At the DFT-r2SCAN level, Ba7Hf(BO3)6 (R-3) shows a Pugh's ratio B/G of 1.96, a vl of 4.42 km/s, a shear-wave speed cs of 2.44 km/s, an average sound velocity of 2.72 km/s, a characteristic Debye temperature Θ of 328 K and an amorphous limit of the lattice thermal conductivity of 0.85 W/(m·K).
At the DFT-r2SCAN level, Pd2O2F3 (C2/c) (remark: metallic, and in good metals electrons carry most of the heat) shows a Pugh's ratio B/G of 2.65, a vl of 5.28 km/s, a shear-wave speed cs of 2.65 km/s, an average sound velocity of 2.97 km/s, a characteristic Debye temperature Θ of 393 K and an amorphous limit of the lattice thermal conductivity of 1.2 W/(m·K).